r2SCAN ΔSCF on r2SCAN+rVV10 geometries gives an O atom (in CHNO; bonded to C; accepting 2 H bonds from O) of reacted HNCO (turned into CH2NO2 (with OH from the slab, on Si)) on α-cristobalite SiO2(101) surface with 4.9 single silanol groups per nm² (adsorption density 0.61 nm⁻²) (remark: its lab check passed, but had no case like this; other products may be lower) an O 1s BE (vs. E_vac of the adsorbate-free surface, one-point calibration to experiment) of 537.86 eV, an EB(O 1s) − EB(substrate O 1s) of -0.12 eV, an initial-state O 1s chemical shift referenced to the substrate signal of -0.12 eV and a final-state term of ΔEB(O 1s) relative to the substrate peak of 0.00 eV. r2SCAN ΔSCF on r2SCAN+rVV10 geometries gives an O atom (bonded to C, and to Hf of the surface) of intact adsorbed acetic acid on clean m-HfO2(001) (adsorption density 0.95 nm⁻²) (remark: its lab check passed, but had no case like this; the surface is metastable, as it has a lower form; at best metastable, as a reacted form is lower; a bond of the surface opens) an O 1s BE (vs. E_vac of the adsorbate-free surface, one-point calibration to experiment) of 537.28 eV, an EB(O 1s) − EB(substrate O 1s) of 1.23 eV, an initial-state O 1s chemical shift referenced to the substrate signal of 0.36 eV and a final-state term of ΔEB(O 1s) relative to the substrate peak of 0.87 eV. HSE06 ΔSCF on r2SCAN+rVV10 geometries gives a surface O atom (bonded to H, and to Si of the adsorbate; donating an H bond to O; 0.1 Å below the adsorbate-free surface's top heavy atom) beside reacted SiBr4 (split into Br3HOSi (with OH from the slab, with no bond to the surface) and Br (on Al)) on non-crystalline Al2O3 carrying 7.2 OH per nm² of surface (adsorption density 0.90 nm⁻²) (remark: its lab check passed, but had no case like this; one small patch, and a learned potential made the glass; the surface is metastable, as it has a lower form; other products may be lower) an O 1s BE (vs. E_vac of the adsorbate-free surface, one-point calibration to experiment) of 537.05 eV and an EB(O 1s) − EB(substrate O 1s) of 1.06 eV.